First-principles data

Q: What does GGA-PBEsol give for polar orthorhombic (Pca21) HfO<sub>2</sub> with Ba on 3.12% of the cation sites and compensating vacancies on 1.56% of the O sites ((111) film, -2% biaxial strain, Hf<sub>31</sub>BaO<sub>63</sub> SQS cell, homogeneous polarization switching via the tetragonal phase) (remark: the same calculation in r2SCAN+rVV10 missed its lab check; the tetragonal structure is no minimum here, so the path may pass by others; real films switch at far lower fields)?
A: The forward intrinsic coercive field (maximum-slope estimate from the switching path) is 21.7 MV/cm and the homogeneous-switching coercive field from the path's steepest slope, backward is 11.2 MV/cm.

Q: What does GGA-PBEsol give for Ge-doped polar orthorhombic (Pca2_1) ZrO<sub>2</sub> with Ge on 3.12% of the cation sites and uncompensated vacancies on 1.56% of the O sites (zero stress, one Zr<sub>31</sub>GeO<sub>63</sub> SQS supercell, coherent switching, oxygen moving across the cation planes, Pbcm pathway) (remark: the same calculation in r2SCAN+rVV10 missed its lab check; real films switch at far lower fields)?
A: The forward intrinsic coercive field (maximum-slope estimate from the switching path) is 13.6 MV/cm and the homogeneous-switching coercive field from the path's steepest slope, backward is 13.6 MV/cm.

Task: estimate the r²SCAN result for HfO<sub>2</sub> (Pca2₁) doped with Ti at 6.25% of the cation sublattice (zero stress, one Hf<sub>30</sub>Ti<sub>2</sub>O<sub>64</sub> SQS supercell, coherent switching, oxygen moving across the cation planes, Pbcm pathway) (remark: the same calculation in r2SCAN+rVV10 missed its lab check; real films switch at far lower fields).
Answer: forward intrinsic coercive field (maximum-slope estimate from the switching path) 17.5 MV/cm and homogeneous-switching coercive field from the path's steepest slope, backward 17.5 MV/cm

Q: What does LDA give for HfO<sub>2</sub>, polar orthorhombic phase (Pca21) ((011) film, biaxial strain ε = +1%, uniform switching, oxygen passing through the cation planes via the Pbcm structure) (remark: the same calculation in r2SCAN+rVV10 missed its lab check; real films switch at far lower fields)?
A: The forward intrinsic coercive field (maximum-slope estimate from the switching path) is 18.3 MV/cm and the homogeneous-switching coercive field from the path's steepest slope, backward is 18.3 MV/cm.

Task: estimate the r²SCAN result for ZrO<sub>2</sub>, polar orthorhombic phase (Pca21) (biaxial strain -1% in the (111) film plane, domain-wall-free polarization switching through the t-phase) (remark: the same calculation in r2SCAN+rVV10 missed its lab check; real films switch at far lower fields).
Answer: forward intrinsic coercive field (maximum-slope estimate from the switching path) 10.1 MV/cm and homogeneous-switching coercive field from the path's steepest slope, backward 10.0 MV/cm

Q: What does r²SCAN+rVV10 give for wurtzite-structure ZnO ((0001)-oriented film at -1% epitaxial strain, biaxial, uniform switching through the hexagonal layered (h-BN-type) phase) (remark: this method missed its lab check; real films switch at far lower fields)?
A: The forward intrinsic coercive field (maximum-slope estimate from the switching path) is 34.5 MV/cm and the homogeneous-switching coercive field from the path's steepest slope, backward is 34.4 MV/cm.

Q: What does r²SCAN+rVV10 give for Hf<sub>0.5</sub>Zr<sub>0.5</sub>O<sub>2</sub> (Pca2₁) doped with Ti at 6.25% of the cation sublattice ((001) epitaxial film, biaxial strain of +1%, alloy modelled by one Hf<sub>15</sub>Zr<sub>15</sub>Ti<sub>2</sub>O<sub>64</sub> SQS, spatially uniform switching by oxygen transit through the metal planes, via Pbcm) (remark: this method missed its lab check; real films switch at far lower fields)?
A: The forward intrinsic coercive field (maximum-slope estimate from the switching path) is 14.6 MV/cm and the homogeneous-switching coercive field from the path's steepest slope, backward is 14.7 MV/cm.

Task: estimate the GGA-PBEsol result for polar orthorhombic (Pca21) HfO<sub>2</sub> with Ca on 3.12% of the cation sites and compensating vacancies on 1.56% of the O sites ((111) thin film, in-plane biaxial strain +3%, one Hf<sub>31</sub>CaO<sub>63</sub> quasirandom supercell, homogeneous ferroelectric switching along the polar/spacer layer-exchange path) (remark: the same calculation in r2SCAN+rVV10 missed its lab check; another path to the same state is lower; real films switch at far lower fields).
Answer: forward intrinsic coercive field (maximum-slope estimate from the switching path) 11.1 MV/cm and homogeneous-switching coercive field from the path's steepest slope, backward 10.6 MV/cm

Task: estimate the LDA result for wz-Al<sub>0.67</sub>Sc<sub>0.33</sub>N:Mg,Ti with 2.08% Mg and 2.08% Ti as percentages of all cation sites (zero stress, single Al<sub>30</sub>Sc<sub>16</sub>TiMgN<sub>48</sub> SQS, homogeneous polarization switching via the nonpolar h-BN-like phase) (remark: the same calculation in r2SCAN+rVV10 missed its lab check; real films switch at far lower fields).
Answer: forward intrinsic coercive field (maximum-slope estimate from the switching path) 6.7 MV/cm and homogeneous-switching coercive field from the path's steepest slope, backward 5.9 MV/cm

Task: estimate the r²SCAN+rVV10 result for Hf<sub>0.5</sub>Zr<sub>0.5</sub>O<sub>2</sub> (Pca2₁) doped with Te at 12.5% of the cation sublattice (zero stress, one Hf<sub>14</sub>Zr<sub>14</sub>Te<sub>4</sub>O<sub>64</sub> SQS supercell, coherent switching, oxygen moving across the cation planes, Pbcm pathway) (remark: this method missed its lab check; real films switch at far lower fields).
Answer: forward intrinsic coercive field (maximum-slope estimate from the switching path) 17.5 MV/cm and homogeneous-switching coercive field from the path's steepest slope, backward 18.7 MV/cm

Q: What does r²SCAN+rVV10 give for wurtzite Ga0.75Sc0.25N with Al on 16.7% of the cation sites (stress-free, one quasi-random Ga28Sc12Al8N48 cell, uniform polarization reversal through the layered hexagonal structure) (remark: this method missed its lab check; real films switch at far lower fields)?
A: The forward intrinsic coercive field (maximum-slope estimate from the switching path) is 24.4 MV/cm and the homogeneous-switching coercive field from the path's steepest slope, backward is 24.5 MV/cm.

Task: estimate the r²SCAN result for cation-codoped polar orthorhombic Hf<sub>0.5</sub>Zr<sub>0.5</sub>O<sub>2</sub> containing Sc (3.12% of cation sites) and Ta (3.12% of cation sites) (stress-free, one Hf<sub>15</sub>Zr<sub>15</sub>ScTaO<sub>64</sub> SQS, homogeneous ferroelectric reversal along the tetragonal-mediated path) (remark: the same calculation in r2SCAN+rVV10 missed its lab check; real films switch at far lower fields).
Answer: forward intrinsic coercive field (maximum-slope estimate from the switching path) 14.1 MV/cm and homogeneous-switching coercive field from the path's steepest slope, backward 14.7 MV/cm

Task: estimate the r²SCAN+rVV10 result for wurtzite-type GaN with lanthanum substituted on 16.7% of the cation sites (film orientation (0001), biaxial strain 0%, one Ga<sub>40</sub>La<sub>8</sub>N<sub>48</sub> SQS, switching path: uniform, via layered hexagonal) (remark: this method missed its lab check; real films switch at far lower fields).
Answer: forward intrinsic coercive field (maximum-slope estimate from the switching path) 38.9 MV/cm and homogeneous-switching coercive field from the path's steepest slope, backward 39.6 MV/cm

Q: What does GGA-PBEsol give for polar orthorhombic (Pca21) ZrO2 with Sc on 6.25% of the cation sites and compensating vacancies on 1.56% of the O sites ((001) film at 0% biaxial strain, one quasi-random Zr30Sc2O63 cell, uniform polarization reversal through the tetragonal structure) (remark: the same calculation in r2SCAN+rVV10 missed its lab check; real films switch at far lower fields)?
A: The forward intrinsic coercive field (maximum-slope estimate from the switching path) is 8.4 MV/cm and the homogeneous-switching coercive field from the path's steepest slope, backward is 7.8 MV/cm.

Q: What does r²SCAN give for Hf-substituted wurtzite AlN (cation-site fraction 18.8%) with compensating cation vacancies (cation-site fraction 6.25%) (zero stress, single Al<sub>36</sub>Hf<sub>9</sub>N<sub>48</sub> SQS, homogeneous polarization switching via the nonpolar h-BN-like phase) (remark: the same calculation in r2SCAN+rVV10 missed its lab check; real films switch at far lower fields)?
A: The forward intrinsic coercive field (maximum-slope estimate from the switching path) is 14.3 MV/cm and the homogeneous-switching coercive field from the path's steepest slope, backward is 16.1 MV/cm.

Q: What does r²SCAN give for polar orthorhombic (Pca21) ZrO<sub>2</sub> with Y on 6.25% of the cation sites and compensating vacancies on 1.56% of the O sites ((111) film, -2% biaxial strain, Zr<sub>30</sub>Y<sub>2</sub>O<sub>63</sub> SQS cell, homogeneous polarization switching via the tetragonal phase) (remark: the same calculation in r2SCAN+rVV10 missed its lab check; real films switch at far lower fields)?
A: The forward intrinsic coercive field (maximum-slope estimate from the switching path) is 6.9 MV/cm and the homogeneous-switching coercive field from the path's steepest slope, backward is 4.9 MV/cm.

Q: What does LDA give for polar orthorhombic (Pca21) ZrO2 with Lu on 6.25% of the cation sites and compensating vacancies on 1.56% of the O sites (stress-free, one quasi-random Zr30Lu2O63 cell, uniform polarization reversal with the polar and spacer layers swapping roles) (remark: the same calculation in r2SCAN+rVV10 missed its lab check; real films switch at far lower fields)?
A: The forward intrinsic coercive field (maximum-slope estimate from the switching path) is 10.0 MV/cm and the homogeneous-switching coercive field from the path's steepest slope, backward is 7.8 MV/cm.

Task: estimate the r²SCAN+rVV10 result for wz-AlN:Mg,Ta with 16.7% Mg and 8.33% Ta as percentages of all cation sites (film orientation (0001), biaxial strain 0%, one Al<sub>36</sub>Mg<sub>8</sub>Ta<sub>4</sub>N<sub>48</sub> SQS, switching path: uniform, via layered hexagonal) (remark: this method missed its lab check; real films switch at far lower fields).
Answer: forward intrinsic coercive field (maximum-slope estimate from the switching path) 30.2 MV/cm and homogeneous-switching coercive field from the path's steepest slope, backward 28.5 MV/cm

Q: What does r²SCAN give for polar orthorhombic (Pca21) Hf0.5Zr0.5O2 with Ge on 3.12% of the cation sites and uncompensated vacancies on 3.12% of the O sites (stress-free, one quasi-random Zr16Hf15GeO62 cell, uniform polarization reversal through the tetragonal structure) (remark: the same calculation in r2SCAN+rVV10 missed its lab check; real films switch at far lower fields)?
A: The forward intrinsic coercive field (maximum-slope estimate from the switching path) is 10.7 MV/cm and the homogeneous-switching coercive field from the path's steepest slope, backward is 8.2 MV/cm.

Task: estimate the LDA result for wurtzite-type GaN with lanthanum substituted on 33.3% of the cation sites (film orientation (0001), biaxial strain +1%, one Ga<sub>32</sub>La<sub>16</sub>N<sub>48</sub> SQS, switching path: uniform, via layered hexagonal) (remark: the same calculation in r2SCAN+rVV10 missed its lab check; real films switch at far lower fields).
Answer: forward intrinsic coercive field (maximum-slope estimate from the switching path) 35.4 MV/cm and homogeneous-switching coercive field from the path's steepest slope, backward 30.2 MV/cm

Task: estimate the r²SCAN+rVV10 result for wurtzite AlN with O on 6.25% of the anion sites and compensating vacancies on 2.08% of the cation sites (stress-free, Al47N45O3 cell, uniform polarization reversal through the layered hexagonal structure) (remark: this method missed its lab check; real films switch at far lower fields).
Answer: forward intrinsic coercive field (maximum-slope estimate from the switching path) 30.4 MV/cm and homogeneous-switching coercive field from the path's steepest slope, backward 30.4 MV/cm

Q: What does LDA give for HfO<sub>2</sub> (Pca2₁) doped with Ti at 3.12% of the cation sublattice (stress-free, one Hf<sub>31</sub>TiO<sub>64</sub> SQS, homogeneous ferroelectric reversal along the tetragonal-mediated path) (remark: the same calculation in r2SCAN+rVV10 missed its lab check; real films switch at far lower fields)?
A: The forward intrinsic coercive field (maximum-slope estimate from the switching path) is 18.6 MV/cm and the homogeneous-switching coercive field from the path's steepest slope, backward is 18.5 MV/cm.

Task: estimate the r²SCAN result for polar o-phase Hf<sub>0.5</sub>Zr<sub>0.5</sub>O<sub>2</sub> (Pca2_1) doped with Y on 6.25% of cation sites, with 1.56% of the O sites vacant for charge compensation and a further 3.12% vacant uncompensated (zero stress, one Hf<sub>15</sub>Zr<sub>15</sub>Y<sub>2</sub>O<sub>61</sub> SQS supercell, coherent switching, oxygen moving across the cation planes, Pbcm pathway) (remark: the same calculation in r2SCAN+rVV10 missed its lab check; real films switch at far lower fields).
Answer: forward intrinsic coercive field (maximum-slope estimate from the switching path) 16.6 MV/cm and homogeneous-switching coercive field from the path's steepest slope, backward 15.3 MV/cm

Task: estimate the r²SCAN+rVV10 result for polar orthorhombic (Pca21) Hf<sub>0.5</sub>Zr<sub>0.5</sub>O<sub>2</sub> with La on 6.25% of the cation sites and F on 3.12% of the anion sites (stress-free, one Hf<sub>15</sub>Zr<sub>15</sub>La<sub>2</sub>O<sub>62</sub>F<sub>2</sub> SQS, homogeneous ferroelectric reversal along the tetragonal-mediated path) (remark: this method missed its lab check; real films switch at far lower fields).
Answer: forward intrinsic coercive field (maximum-slope estimate from the switching path) 11.7 MV/cm and homogeneous-switching coercive field from the path's steepest slope, backward 10.4 MV/cm

Q: What does LDA give for polar orthorhombic (Pca21) Hf<sub>0.5</sub>Zr<sub>0.5</sub>O<sub>2</sub> with Zn on 3.12% of the cation sites and compensating vacancies on 1.56% of the O sites (zero stress, one Zr<sub>16</sub>Hf<sub>15</sub>ZnO<sub>63</sub> SQS supercell, coherent switching, oxygen moving across the cation planes, Pbcm pathway) (remark: the same calculation in r2SCAN+rVV10 missed its lab check; real films switch at far lower fields)?
A: The forward intrinsic coercive field (maximum-slope estimate from the switching path) is 15.9 MV/cm and the homogeneous-switching coercive field from the path's steepest slope, backward is 16.0 MV/cm.

Task: estimate the LDA result for wz-GaN:Zn,Zr with 25% Zn and 25% Zr as percentages of all cation sites (zero stress, single Ga<sub>24</sub>Zn<sub>12</sub>Zr<sub>12</sub>N<sub>48</sub> SQS, homogeneous polarization switching via the nonpolar h-BN-like phase) (remark: the same calculation in r2SCAN+rVV10 missed its lab check; real films switch at far lower fields).
Answer: forward intrinsic coercive field (maximum-slope estimate from the switching path) 17.6 MV/cm and homogeneous-switching coercive field from the path's steepest slope, backward 18.2 MV/cm

Task: estimate the r²SCAN result for polar orthorhombic (Pca21) ZrO2 with Al on 3.12% of the cation sites, Y on 3.12% of the cation sites and compensating vacancies on 1.56% of the O sites (stress-free, one quasi-random Zr30AlYO63 cell, uniform polarization reversal through the tetragonal structure) (remark: the same calculation in r2SCAN+rVV10 missed its lab check; real films switch at far lower fields).
Answer: forward intrinsic coercive field (maximum-slope estimate from the switching path) 9.0 MV/cm and homogeneous-switching coercive field from the path's steepest slope, backward 7.1 MV/cm

Task: estimate the r²SCAN+rVV10 result for polar orthorhombic (Pca2_1) HfO<sub>2</sub>, Al on 12.5% of cation sites, Ce on 6.25% of cation sites, compensating O vacancies on 3.12% of O sites (zero stress, one Hf<sub>26</sub>Al<sub>4</sub>Ce<sub>2</sub>O<sub>62</sub> SQS supercell, coherent switching, oxygen moving across the cation planes, Pbcm pathway) (remark: this method missed its lab check; real films switch at far lower fields).
Answer: forward intrinsic coercive field (maximum-slope estimate from the switching path) 17.7 MV/cm and homogeneous-switching coercive field from the path's steepest slope, backward 17.9 MV/cm

Q: What does LDA give for wurtzite-type Al<sub>0.75</sub>Sc<sub>0.25</sub>N with gallium substituted on 8.33% of the cation sites (film orientation (0001), biaxial strain -1%, one Al<sub>32</sub>Sc<sub>12</sub>Ga<sub>4</sub>N<sub>48</sub> SQS, switching path: uniform, via layered hexagonal) (remark: the same calculation in r2SCAN+rVV10 missed its lab check; real films switch at far lower fields)?
A: The forward intrinsic coercive field (maximum-slope estimate from the switching path) is 30.1 MV/cm and the homogeneous-switching coercive field from the path's steepest slope, backward is 29.7 MV/cm.

Q: What does r²SCAN give for wurtzite-type AlN with neodymium substituted on 16.7% of the cation sites (zero stress, single Al<sub>40</sub>Nd<sub>8</sub>N<sub>48</sub> SQS, homogeneous polarization switching via the nonpolar h-BN-like phase) (remark: the same calculation in r2SCAN+rVV10 missed its lab check; real films switch at far lower fields)?
A: The forward intrinsic coercive field (maximum-slope estimate from the switching path) is 37.1 MV/cm and the homogeneous-switching coercive field from the path's steepest slope, backward is 33.4 MV/cm.

Task: estimate the GGA-PBEsol result for polar orthorhombic (Pca21) HfO<sub>2</sub> with Y on 6.25% of the cation sites and compensating vacancies on 1.56% of the O sites (stress-free, one Hf<sub>30</sub>Y<sub>2</sub>O<sub>63</sub> SQS, homogeneous ferroelectric reversal along the tetragonal-mediated path) (remark: the same calculation in r2SCAN+rVV10 missed its lab check; the tetragonal structure is distorted; real films switch at far lower fields).
Answer: forward intrinsic coercive field (maximum-slope estimate from the switching path) 16.1 MV/cm and homogeneous-switching coercive field from the path's steepest slope, backward 12.3 MV/cm

Q: What does r²SCAN+rVV10 give for polar orthorhombic (Pca21) HfO2 with Al on 6.25% of the cation sites, compensating vacancies on 1.56% of the O sites and uncompensated vacancies on 1.56% of the O sites (stress-free, one quasi-random Hf30Al2O62 cell, uniform polarization reversal with oxygen crossing the cation planes, through Pbcm) (remark: this method missed its lab check; real films switch at far lower fields)?
A: The forward intrinsic coercive field (maximum-slope estimate from the switching path) is 18.4 MV/cm and the homogeneous-switching coercive field from the path's steepest slope, backward is 15.6 MV/cm.